First-principles data

When the Ti_Al defect in ordered In0.125Al0.875N [Cm] (ordered alloy, Wyckoff position 4b coordinated by 4 N atoms at 1.90 Å on average, using elemental reservoirs) is calculated with rev-vdW-DF2 with HSE06 band edges (remark: not checked against measurements), the formation energy with the Fermi level at midgap is 0.04 eV and the favored charge state for the Fermi level at the gap center is 1 e.

When the Mo_i defect in tetragonal rutile SnO2 (each chemical potential set to the energy per atom of the pure element) is calculated with rev-vdW-DF2 with HSE06 band edges (remark: a lower state may be missing; an unsure finite-size correction; the guest may have taken a host atom's site; not checked against measurements), the formation energy with the Fermi level at midgap is 0.23 eV and the favored charge state for the Fermi level at the gap center is 5 e.

When the Ag_Cd defect in wurtzite CdSe (each chemical potential set to the energy per atom of the pure element) is calculated with r2SCAN+rVV10 with HSE06 band edges (remark: not checked against measurements), the formation energy with the Fermi level at midgap is 1.95 eV and the favored charge state for the Fermi level at the gap center is -1 e.

We ran rev-vdW-DF2 with HSE06 band edges on the In_Zr defect in ordered Hf0.5Zr0.5O2 [P21] (chemically ordered alloy, elemental reservoirs (Δμ_i = 0 for all species)) (remark: not checked against measurements) and found that its formation energy with the Fermi level at midgap is 5.95 eV and its favored charge state for the Fermi level at the gap center is -1 e.

We ran rev-vdW-DF2 with HSE06 band edges on the Na_Si defect in zinc-blende Ge0.5Si0.5 [F-43m] (each chemical potential set to the energy per atom of the pure element) (remark: not checked against measurements) and found that its formation energy with the Fermi level at midgap is 2.71 eV and its favored charge state for the Fermi level at the gap center is 0.00 e.

We ran HSE06 on the F_i defect in C1 N4 Si2 [Aea2] (each chemical potential set to the energy per atom of the pure element) (remark: a lower state may be missing; not checked against measurements) and found that its formation energy with the Fermi level at midgap is -2.06 eV, its favored charge state for the Fermi level at the gap center is -1 e and its energy of formation for net charge -1 with the electron chemical potential at the VBM is 0.85 eV.

When interstitial C in tetragonal BaTiO3 [P4mm] (with the pure elements as reservoirs) is calculated with HSE06 (remark: the perfect host is probably unstable at 0 K; a lower state may be missing; not checked against measurements), the formation energy with the Fermi level at midgap is 0.73 eV, the favored charge state for the Fermi level at the gap center is 4 e, the energy of formation for net charge +4 with the electron chemical potential at the VBM is -6.00 eV and the energy of formation for net charge +2 with the electron chemical potential at the VBM is -0.19 eV.

We ran rev-vdW-DF2 with HSE06 band edges on F on Ge's site in GeSi3 [P-4m2] (an ordered alloy, with the pure elements as reservoirs) (remark: not checked against measurements) and found that its formation energy with the Fermi level at midgap is -0.57 eV and its favored charge state for the Fermi level at the gap center is 0.00 e.

When the Ta_i defect in ferroelectric orthorhombic HfO2 (each chemical potential set to the energy per atom of the pure element) is calculated with rev-vdW-DF2 with HSE06 band edges (remark: a lower state may be missing; not checked against measurements), the formation energy with the Fermi level at midgap is 5.45 eV and the favored charge state for the Fermi level at the gap center is 3 e.

We ran r2SCAN with HSE06 band edges on Zr on Ta's site in ferroelectric LiTaO3 [R3c] (with the pure elements as reservoirs) (remark: not checked against measurements) and found that its formation energy with the Fermi level at midgap is -0.10 eV and its favored charge state for the Fermi level at the gap center is -1 e.

We ran rev-vdW-DF2 with HSE06 band edges on the Ta_Be defect in α-BeO (each chemical potential set to the energy per atom of the pure element) (remark: not converged with the cell's size; not checked against measurements) and found that its formation energy with the Fermi level at midgap is 8.43 eV and its favored charge state for the Fermi level at the gap center is 1 e.

When the Cr_i defect in wurtzite AlN (each chemical potential set to the energy per atom of the pure element) is calculated with rev-vdW-DF2 with HSE06 band edges (remark: a lower state may be missing; not checked against measurements), the formation energy with the Fermi level at midgap is 6.49 eV and the favored charge state for the Fermi level at the gap center is 1 e.